Computed values

compound & space group & system & functional & average volume per atom [Å³ per atom] \\
\hline
WV3P4 & Pm & - & PBEsol & 13.3 \\
Ag9InSn2 & P-6m2 & biaxial ε∥ = +3%, (0001) plane & r²SCAN & 19.9 \\